Simulation summary

r2SCAN+U predicts that Ba3U2O7 in C2 has a nearest-neighbour U–O distance of 2.23 Å and a nearest-neighbour Ba–O distance of 2.52 Å.
DFT (r2SCAN) gives hexagonal TiNbGa in P6$_3$/mmc, hexagonal a nearest-neighbour Ti–Ga distance of 2.64 Å and a shortest Nb–Nb distance of 2.70 Å.
r2SCAN+U predicts that monoclinic Fe$_2$(OH)$_3$Cl in C2/m, monoclinic has a nearest-neighbour O–H distance of 0.97 Å, a nearest-neighbour Fe–O distance of 2.05 Å and a nearest-neighbour H–Cl distance of 2.32 Å.
r2SCAN+rVV10 predicts that La3NSe3 in P21/c has a nearest-neighbour La–N distance of 2.29 Å and a nearest-neighbour La–Se distance of 3.00 Å.
r2SCAN+rVV10 predicts that monoclinic KNa$_2$Tl$_3$Cl$_6$ in C2/m, monoclinic has a nearest-neighbour Na–Cl distance of 2.77 Å, a nearest-neighbour K–Cl distance of 3.01 Å and a nearest-neighbour Tl–Cl distance of 3.03 Å.
DFT (r2SCAN) predicts that tetragonal Hf$_2$V$_2$GeSi in P4mm, tetragonal has a nearest-neighbour V–Si distance of 2.53 Å, a nearest-neighbour V–Ge distance of 2.58 Å, a nearest-neighbour Hf–Si distance of 2.71 Å and a nearest-neighbour Hf–Ge distance of 2.72 Å.
DFT (r2SCAN) predicts that orthorhombic MnFe$_2$Ge$_3$ in Cmmm, orthorhombic has a shortest Fe–Fe distance of 2.47 Å, a nearest-neighbour Mn–Ge distance of 2.47 Å and a nearest-neighbour Fe–Ge distance of 2.50 Å.
DFT (r2SCAN) gives orthorhombic AgSn in Cmcm, orthorhombic a shortest Ag–Ag distance of 2.87 Å and a nearest-neighbour Ag–Sn distance of 2.89 Å.
DFT (r2SCAN) gives monoclinic SrCuVSe$_3$ in P2$_1$/m, monoclinic a nearest-neighbour Cu–Se distance of 2.40 Å, a nearest-neighbour V–Se distance of 2.59 Å and a nearest-neighbour Sr–Se distance of 3.07 Å.
DFT (r2SCAN) gives tetragonal SrMg$_2$H$_6$ in P4/mmm, tetragonal a nearest-neighbour Mg–H distance of 1.80 Å and a nearest-neighbour Sr–H distance of 2.55 Å.
DFT (r2SCAN) predicts that cubic Fe$_8$RuS$_8$ in Fm$\bar{3}$m, cubic has a nearest-neighbour Fe–S distance of 2.26 Å and a nearest-neighbour Ru–S distance of 2.43 Å.
DFT (r2SCAN) predicts that Ca2Au7Ge in P-4m2 has a shortest Au–Au distance of 2.66 Å, a nearest-neighbour Au–Ge distance of 2.79 Å and a nearest-neighbour Ca–Au distance of 3.11 Å.